First-principles data

compound, symmetry, system, method, remark, result
bixbyite Y2O3, -, "F-N pair (F(O)–N(O)), most favourable atomic arrangement for each defect charge", DD-r²SCAN, the pair may not be bound; not checked against measurements, "charge-state +3 relaxation volume, Fermi level pinned to the valence band edge 7.4 Å³; defect relaxation volume in charge state +3 at EF = E_CBM 21.4 Å³"
gaseous Hf(NH2)3, -, name: triamidohafnium, ωB97M-V//ωB97X-D3(BJ), -, contribution of hafnium 5d atomic orbitals to the molecular orbital that loses an electron on vertical ionization 56 %; contribution of hafnium 6s atomic orbitals to the molecular orbital that loses an electron on vertical ionization 38 %; residual weight of the vertically ionized orbital after projecting out the occupied free-atom shells 5 %; hole-orbital RMS radius (vertical ionisation) 1.8 Å
HCN adsorbed on Al/Co-terminated CoAl(110), -, -, rev-vdW-DF2, -, "d(C_ads–Co_surf), shortest 2.02 Å; d(C_ads–Al_surf), shortest 2.18 Å; d(N_ads–Al_surf), shortest 1.86 Å; d(N_ads–Co_surf), shortest 1.99 Å; intra-adsorbate C–H bond length 1.10 Å; intra-adsorbate C–N bond length 1.31 Å"
an O vacancy in amorphous InGaZnO4 (cooled at 270 K/ps), -, "168-atom sample no. 8, Fermi level at the conduction band minimum, against ½O2", HSE, a learned potential made the glass; not checked against measurements, "formation energy of the energetically most favourable site, charge 0 2.41 eV"
a-SiO2 (4.1 OH/nm²), -, "reaction [C7H17NO2Si]H* + Ru(EtCp)2 → [C7H17NO2Si]Ru(EtCp)* + EtCpH (Ru(EtCp)2 = bis(ethylcyclopentadienyl)ruthenium) at a full inhibitor layer of (3-aminopropyl)triethoxysilane (bound by APTES + H* → SiC7H18NO2* + C2H6O; 1.4 per nm²), less one molecule per cell,, A = 1.45 nm² per cell", rev-vdW-DF2//r²SCAN+rVV10, not checked against measurements; one patch of a glass that a learned potential made; other bonds change too; the slab has a lower form, E(adsorbed products) − E(separated reactants) 0.57 eV
aqueous cleavage of the Si-H bond of Si(SiH3)(NH2)(OH)-H (a cluster model of silicon with nitrogen) by HF, -, "3 additional explicit H₂O, etchant at 1 mol L⁻¹, alternative pathway (associative) rather than the lowest found", ωB97M-V/SMD//B3LYP-D4, this method missed its lab check, Gibbs free energy barrier at 25 °C (largest rise from the reactants or any preceding minimum) 105.1 kJ/mol
"Si2Cl6/H/Si0.5Ge0.5(100)-(2×1) with 1 ML H, i.e. one H per surface dimer atom", -, "not dissociated, surface concentration 0.82E14 cm-2", HSE06-D3//r²SCAN+rVV10, not checked against measurements; one random arrangement of the alloy, "E_slab+ads − E_slab − E_ads,free -0.73 eV"
HfN, Fm-3m, "O migration by the interstitial mechanism, under 1 bar each of H2O and H2, as if the solution stayed dilute and no compound formed", PBEsol + harmonic transition-state theory on rescaled r²SCAN geometries and vibrations, not checked against measurements, "log10 P (permeability in atoms/m/s, T = 100 °C) -41.7; log10 P (permeability in atoms/m/s, T = 400 °C) -13.9; log10 P (permeability in atoms/m/s, T = 800 °C) -0.9"
O vacancy with 2 added H atoms near the amorphous SiO2/amorphous InGaZnO4 interface, -, "in the amorphous SiO2, 0.3 Å away from interface 1", TASK, one site in one model; the passivant doesn't stay bonded at the defect; its depth differs with its charge; the same calculation in HSE06 missed its lab check, thermodynamic charge-state transition energy (+4/+2) measured from the valence band top of amorphous InGaZnO4 0.51 eV
baddeleyite-type HfO2, -, "H in an interstitial position (H(i)), charge -1, atom: Hf with 1 H at 1.99 Å and 7 O at 2.05 to 2.31 Å, 2.0 Å from the defect", r²SCAN, -, ground-state Bader charge of Hf 2.58 e; Δq_Bader(Hf) relative to the pristine bulk -0.07 e
LiAg2Ge, Fm-3m, structure optimized with r2SCAN, HSE06 + Boltzmann transport with a constant mean free path, the same calculation in r2SCAN missed its lab check, ordinary Hall coefficient for ωcτ ≪ 1 at 295 K (RH < 0 for electrons) 2.06 ×10⁻¹⁰ m³/C
"AlEt3 adsorbed on Si(100)-(2×1), with one Cl on each dimer atom", -, "not dissociated, surface concentration 0.85E14 cm-2", HSE06-D3//r²SCAN+rVV10, "not checked against measurements; counts from the monomer, though the vapour can be largely dimers; at best metastable, as a reacted form is lower in r2SCAN+rVV10", "E_slab+ads − E_slab − E_ads,free -0.60 eV"